Li2IrIn [F-43m], neutral In vacancy, 32-atom cell by PBEsol => density of states within about 0.4 eV of the Fermi level 0.325 states/eV per atom
PtCuAl4 [I422, #97], Al_Pt^{0}, supercell of 24 atoms by r2SCAN => density of states within about 0.4 eV of the Fermi level 0.340 states/eV per atom
Y3Pd4 [R-3] by AM05 => density of states within about 0.4 eV of the Fermi level 0.526 states/eV per atom
Ru2Al3 [I4/mmm], neutral Al vacancy (next to 6 Al and 8 Ru), 45-atom cell by PBEsol => density of states within about 0.4 eV of the Fermi level 0.408 states/eV per atom
TiCoSi [P-62m, #189] by PBE => density of states within about 0.4 eV of the Fermi level 0.734 states/eV per atom
HfPtSe3Te [P3m1, #156], -1% biaxial strain in the (0001) plane by PBE+D3(BJ) => density of states within about 0.4 eV of the Fermi level 0.235 states/eV per atom
AlFe2Co3 [P-3m1] by PBEsol => density of states within about 0.4 eV of the Fermi level 0.549 states/eV per atom, spin polarisation near the Fermi level -26.70 %, largest spin moment on one atom 2.712 μB, energy of mixing from FeCo and AlCo in the Pm-3m structure -8.921 meV/atom
Bi8TeSe3 [P3m1, #156], Sb_Bi (site 6 of 8), 1 out of 32 by LDA => density of states within about 0.4 eV of the Fermi level 0.444 states/eV per atom
TiCoGa5 [P4/mmm, #123] by LDA => density of states within about 0.4 eV of the Fermi level 0.456 states/eV per atom
Si4C3Ge [Amm2, #38], Ge_Si^{0} (next to 2 C), supercell of 32 atoms by r2SCAN => density of states within about 0.4 eV of the Fermi level 0.095 states/eV per atom
Ti2Co3Al3 [P-4m2, #115], V_Ti^{0} (next to 8 Al and 4 Co), supercell of 32 atoms by PBEsol => density of states within about 0.4 eV of the Fermi level 0.924 states/eV per atom
Ti2CN [R-3m], Mo substituting for Ti, 12.5% Mo by PBEsol => density of states within about 0.4 eV of the Fermi level 0.327 states/eV per atom
HfTaNbC3 [I4mm], Sn substituting for Nb, 1 in 5 by PBEsol => density of states within about 0.4 eV of the Fermi level 0.288 states/eV per atom
Ta2VC3 [P-3m1, #164], Ta_V^{0}, supercell of 24 atoms by PBE => density of states within about 0.4 eV of the Fermi level 0.389 states/eV per atom
O'3-NaNiO2, N_O, 25% N-doped by PBE => density of states within about 0.4 eV of the Fermi level 0.258 states/eV per atom, spin polarisation near the Fermi level 84.30 %, net spin moment of the cell 1.001 μB, largest spin moment on one atom 0.748 μB
Ti3SnS8 [P-3m1, #164] by r²SCAN+rVV10 => density of states within about 0.4 eV of the Fermi level 0.113 states/eV per atom
Ru2IrCuAl4 [Pmmm], neutral Ir vacancy, 32-atom cell by PBE => density of states within about 0.4 eV of the Fermi level 0.324 states/eV per atom
C16 Zr2Ni [I4/mcm], Pt substituting for Ni, 12.5% Pt by PBE => density of states within about 0.4 eV of the Fermi level 1.188 states/eV per atom
Si5Ge2Sn3 [Cm], Sb substituting for Si (site 5 of 5), 10% Sb by PBEsol => density of states within about 0.4 eV of the Fermi level 0.188 states/eV per atom
LiCdC12 [P6/mmm], In substituting for Cd, 1 in 4 by PBEsol => density of states within about 0.4 eV of the Fermi level 0.176 states/eV per atom
FeNiP [P-62m, #189], Fe_P^{0} (next to 3 Fe and 6 Ni), supercell of 27 atoms by PBE => density of states within about 0.4 eV of the Fermi level 0.727 states/eV per atom, spin polarisation near the Fermi level -48.27 %, net spin moment of the cell 18.23 μB, largest spin moment on one atom 2.854 μB
NiCuZn2 [Pmmm], Co substituting for Cu, under -2.4% of biaxial strain in the (010) plane ({001} on the underlying tetragonal axes), 12.5% Co by r2SCAN (remark: doubtful: the average over energy may be far from the value at the Fermi level itself, and can even change the other way) => density of states within about 0.4 eV of the Fermi level 0.377 states/eV per atom
YP2 [Pnma, #62] by r2SCAN => density of states within about 0.4 eV of the Fermi level 0.432 states/eV per atom
α-Zr [P6_3/mmc, #194] by LDA => density of states within about 0.4 eV of the Fermi level 1.237 states/eV per atom
HfTi3Si4 [Pmmm, #47] by PBE => density of states within about 0.4 eV of the Fermi level 0.566 states/eV per atom
InBAs2 [P3m1] by PBEsol => density of states within about 0.4 eV of the Fermi level 0.187 states/eV per atom
ZrTiN2 [R-3m] by PW91 => density of states within about 0.4 eV of the Fermi level 0.414 states/eV per atom
Zr2CN [P4/mmm], neutral N vacancy, 32-atom cell by r²SCAN+SOC => density of states within about 0.4 eV of the Fermi level 0.239 states/eV per atom
AgCuNiSn [F-43m, #216], Bi_Sn, 1 out of 8 by PBEsol => density of states within about 0.4 eV of the Fermi level 0.409 states/eV per atom
CaIrO3 [Cmcm, #63], N_O (5-fold site), 1 out of 18 by r2SCAN => density of states within about 0.4 eV of the Fermi level 0.299 states/eV per atom, spin polarisation near the Fermi level -43.70 %, net spin moment of the cell 4.998 μB, largest spin moment on one atom 0.482 μB
PdSe2 [Pa-3, #205], As_Se, 1 out of 16 by r2SCAN => density of states within about 0.4 eV of the Fermi level 0.529 states/eV per atom
Co3Ir [P63/mmc] by PBE => density of states within about 0.4 eV of the Fermi level 1.271 states/eV per atom, spin polarisation near the Fermi level -7.27 %, largest spin moment on one atom 1.502 μB